We ran r2SCAN+rVV10 on an unsupported 6-cation-layer (001) slab cleaved from ferroelectric o-Hf0.5Zr0.5O2 (Pca21) (polar axis c, Hf and Zr in alternate planes, with 2 H2O taken up on each face and 1 × (H⁺ taken off on the positive face and H⁺ added on the negative face) per 26 Å² cell) (remark: not checked against measurements; sensitive to the arrangement of H) and found that its electron potential energy in vacuum outside the positive polar surface minus that outside the negative one is 0.53 eV.
We ran PBEsol on r2SCAN+rVV10 geometries on an unsupported 5-cation-layer (111) slab cleaved from ferroelectric o-ZrO2 (Pca21) (polar axis c, with 3 H2O taken up on each face and 1 × (H⁺ taken off on the positive face and H⁺ added on the negative face) per 46 Å² cell) (remark: not checked against measurements; sensitive to the arrangement of H) and found that its electron potential energy in vacuum outside the positive polar surface minus that outside the negative one is -0.43 eV.
We ran r2SCAN+rVV10 on a free-standing (101) film of 8 cation layers cut from polar orthorhombic (Pca21) HfO2 (polar axis c, with 3 HCl taken up on each face per 36 Å² cell, faces named by its polarization as cut) (remark: not checked against measurements; the film left that phase as it relaxed, and what it became depends on the search; sensitive to the arrangement of H) and found that its electron potential energy in vacuum outside the positive polar surface minus that outside the negative one is -0.29 eV.